Calculations on LuTa7O19 [P-6c2] with r2SCAN yield an electrons per atom (filled shells, O 2p) of 4.9 and a band centre from the valence band top (filled shells, O 2p) of -2.39 eV. With r2SCAN, we obtain for Mn2Ir5SiB2 [P4/mbm, no. 127] an electrons per atom (filled shells, B 2p) of 2.6 and a band centre from the Fermi level (filled shells, B 2p) of -5.95 eV. Calculations on Ba3Cu4Zn2 [C2/m] with r2SCAN yield an electrons per atom (filled shells, Ba 5p) of 6.0, a band centre from the Fermi level (filled shells, Ba 5p) of -14.18 eV, an electrons per atom (filled shells, Cu 3d) of 9.8, a band centre from the Fermi level (filled shells, Cu 3d) of -2.97 eV, an electrons per atom (filled shells, Zn 3d) of 10 and a band centre from the Fermi level (filled shells, Zn 3d) of -7.31 eV. With r2SCAN, we obtain for La2Mg4NiAg [Amm2, no. 38] an electrons per atom (filled shells, La 5d) of 2.8, a band centre from the Fermi level (filled shells, La 5d) of -1.61 eV, an electrons per atom (filled shells, La 4f) of 0.2, a band centre from the Fermi level (filled shells, La 4f) of -1.14 eV, an electrons per atom (filled shells, Ni 3d) of 9.0 and a band centre from the Fermi level (filled shells, Ni 3d) of -1.63 eV. With r2SCAN, we obtain for Y2ScAlO [P4/mmm, no. 123] an electrons per atom (filled shells, Y 4d) of 2.1, a band centre from the Fermi level (filled shells, Y 4d) of -2.16 eV, an electrons per atom (filled shells, Sc 3d) of 1.7, a band centre from the Fermi level (filled shells, Sc 3d) of -1.93 eV, an electrons per atom (filled shells, Al 3p) of 2.5 and a band centre from the Fermi level (filled shells, Al 3p) of -2.00 eV. With r2SCAN, we obtain for Zr2TaAu [Pmmm, no. 47] an electrons per atom (filled shells, Zr 4d) of 3.1, a band centre from the Fermi level (filled shells, Zr 4d) of -1.86 eV, an electrons per atom (filled shells, Ta 5d) of 4.0, a band centre from the Fermi level (filled shells, Ta 5d) of -1.48 eV, an electrons per atom (filled shells, Au 5d) of 9.5 and a band centre from the Fermi level (filled shells, Au 5d) of -5.35 eV. Calculations on Ca2Cu4Ga3Ge [P-4m2, no. 115] with r2SCAN yield an electrons per atom (filled shells, Cu 3d) of 9.7, a band centre from the Fermi level (filled shells, Cu 3d) of -3.42 eV, an electrons per atom (filled shells, Ga 4s) of 1.4, a band centre from the Fermi level (filled shells, Ga 4s) of -6.40 eV, an electrons per atom (filled shells, Ga 4p) of 2.8 and a band centre from the Fermi level (filled shells, Ga 4p) of -2.63 eV. Calculations on K5AgI4 [I4/mmm, no. 139] with r²SCAN+rVV10 yield an electrons per atom (filled shells, K 3p) of 6.0, a band centre from the valence band top (filled shells, K 3p) of -14.10 eV, an electrons per atom (filled shells, Ag 4d) of 10, a band centre from the valence band top (filled shells, Ag 4d) of -2.93 eV, an electrons per atom (filled shells, I 5p) of 5.7 and a band centre from the valence band top (filled shells, I 5p) of -2.45 eV.